First-principles data

r²SCAN predicts that a 2D form of ReMoS$_{4}$ (ε$_{biax}$ = +4.5% in plane) has a workfunction of 4.68 eV. EAM (force field) gives Co4NiCu3 in R-3m (-0.5% biaxial strain in the (10-10) plane) a V/N of 11.3 Å³ per atom.